{"formula": "Sc2V2GeSi", "sg": "P4mm, No. 99", "case": "under uniaxial strain of +2% in the [100] direction, other dimensions fixed", "xc": "DFT-PBEsol", "net spin moment [μB/atom]": 0.11}
{"formula": "MnNi3F8", "sg": "P2/m", "case": "-1.6% biaxial strain in the (001) plane", "xc": "LDA+U", "net spin moment [μB/atom]": 0.25}
{"formula": "RhCo", "sg": "R-3m", "xc": "DFT-PBEsol", "remark": "not the ground state", "net spin moment [μB/atom]": 0.90}
{"formula": "BaSrFeBiO6", "sg": "F-43m, No. 216", "case": "(001) in-plane biaxial strain of +2.4%", "xc": "DFT (LDA)", "remark": "not the ground state", "net spin moment [μB/atom]": 0.30}
{"formula": "Re2SSeTe2", "sg": "P3m1, No. 156", "case": "at the lattice parameters of W2SSeTe2", "xc": "DFT (LDA)", "net spin moment [μB/atom]": 0.00}
{"formula": "cobalt chloride", "sg": "P-3m1, No. 164", "xc": "DFT-PBEsol", "net spin moment [μB/atom]": 1.00}
{"formula": "BaMoP2O8", "sg": "C2/m", "case": "+2% biaxial strain in the (001) plane", "xc": "DFT-PBEsol", "net spin moment [μB/atom]": 0.17}
{"formula": "CsCl-type GdCd", "sg": "Pm-3m", "case": "on the lattice of TmCd", "xc": "DFT-PBEsol", "net spin moment [μB/atom]": 3.79}
{"formula": "silver cadmium nickel selenide Ag3CdNiSe4", "sg": "P-43m, No. 215", "xc": "DFT (LDA)", "net spin moment [μB/atom]": 0.04}
{"formula": "CrGaS2Cl2", "case": "sheet, on the lattice of CrGaS2Br2", "xc": "DFT-r2SCAN", "net spin moment [μB/atom]": 0.50}
{"formula": "FePt2Ni intermetallic", "sg": "P4/mmm, No. 123", "case": "external pressure of 4.5 GPa", "xc": "DFT-r2SCAN", "net spin moment [μB/atom]": 1.28}
{"formula": "strontium ruthenium tantalum oxide Sr2RuTaO6", "sg": "P4/mmm, No. 123", "case": "+2.25% axial strain in the [110] direction", "xc": "DFT (LDA)", "net spin moment [μB/atom]": 0.08}
{"formula": "lithium strontium titanium hydride LiSrTiH6", "sg": "F-43m, No. 216", "xc": "DFT-r2SCAN", "net spin moment [μB/atom]": 0.11}
{"formula": "SrRuNO2", "sg": "P4/mmm, No. 123", "xc": "DFT-PBE", "net spin moment [μB/atom]": 0.13}
{"formula": "strontium zirconium ruthenium oxide Sr2ZrRuO6", "sg": "C2/m, No. 12", "case": "under uniaxial strain of +1.5% in the [100] direction, other dimensions fixed", "xc": "DFT-PBE", "net spin moment [μB/atom]": 0.20}
{"formula": "V4GeS8", "sg": "F-43m", "xc": "DFT-PBE", "net spin moment [μB/atom]": 0.31}
{"formula": "TiVO4", "sg": "Cmmm", "case": "-2.4% biaxial strain in the (100) plane, other dimensions held", "xc": "PBE+U", "net spin moment [μB/atom]": 0.17}
{"formula": "FeBC", "sg": "P63mc", "xc": "DFT-PBE", "net spin moment [μB/atom]": 0.88}
{"formula": "RuFe2Pd intermetallic", "sg": "P4/mmm, No. 123", "case": "(001) in-plane biaxial strain of -2.4%", "xc": "r2SCAN+rVV10", "remark": "doubtful", "net spin moment [μB/atom]": 0.00}
{"formula": "Co3Ag3Sn2 intermetallic", "sg": "Pmm2, No. 25", "xc": "DFT-r2SCAN", "net spin moment [μB/atom]": 0.64}
{"formula": "L12 Fe3Ga", "sg": "Pm-3m", "xc": "DFT-PBE", "net spin moment [μB/atom]": 1.75}
{"formula": "iron lead oxide Fe7PbO12", "sg": "C2/m, No. 12", "xc": "DFT-r2SCAN", "net spin moment [μB/atom]": 0.30}
{"formula": "PVO4", "sg": "Cmmm, No. 65", "xc": "rVV10", "net spin moment [μB/atom]": 0.00}
{"formula": "FeCo2 intermetallic", "sg": "P-6m2, No. 187", "xc": "WC", "net spin moment [μB/atom]": 1.27}
{"formula": "Cr2O3", "sg": "R-3c", "case": "+1% biaxial strain in the (11-20) plane, other dimensions held", "xc": "DFT-PBEsol", "net spin moment [μB/atom]": 0.00}
{"formula": "Li4Ru3NiO8", "sg": "R-3m", "xc": "DFT (LDA)", "net spin moment [μB/atom]": 0.34}
{"formula": "iridium manganese oxide IrMnO4", "sg": "Cmmm, No. 65", "xc": "PW91", "remark": "not the ground state", "net spin moment [μB/atom]": 0.36}
{"formula": "Pd2Ni3 intermetallic", "sg": "Immm, No. 71", "case": "ferromagnetic configuration", "xc": "DFT-r2SCAN", "net spin moment [μB/atom]": 0.60}
{"formula": "rhombohedral bismuth ferrite", "case": "(0001) in-plane biaxial strain of +2.4%", "xc": "WC", "net spin moment [μB/atom]": 0.00, "lab value": "BiFeO3 (perovskite): saturation moment per atom 0.01 μB (in a saturating field, 5 K, weak ferromagnetism of canted antiferromagnet, epitaxial film, SQUID magnetometry)"}
{"formula": "ordered CoSi0.5Ge0.5", "sg": "P4/mmm, No. 123", "case": "+1% axial strain in the [110] direction", "xc": "vdW-DF2", "net spin moment [μB/atom]": 0.33}
{"formula": "chromium(II) fluoride", "sg": "P21/c, No. 14", "case": "(100) in-plane biaxial strain of +2.4%", "xc": "r2SCAN0", "net spin moment [μB/atom]": 1.33}
{"formula": "Fe2CoNi2 intermetallic", "sg": "R-3m, No. 166", "case": "(0001) in-plane biaxial strain of -0.75%", "xc": "DFT-PBEsol", "net spin moment [μB/atom]": 1.55}